monoclinic Fe(BF4)F (No. 15) was studied in r2SCAN+U shifted to the HSE06 gap, where its static refractive index n(0) equals 1.39, its ion-clamped dielectric constant equals 1.92, its real part of the complex refractive index at 589 nm equals 1.39, its long-wavelength birefringence equals 0.032, its birefringence at a wavelength of 589 nm equals 0.035 and its Abbe number Vd equals 89.

monoclinic La8As3Se4 (No. 12) was studied in r2SCAN+rVV10, where its average net Bader charge per La atom equals 1.46 e, its average net Bader charge per As atom equals -1.82 e and its average net Bader charge per Se atom equals -1.49 e.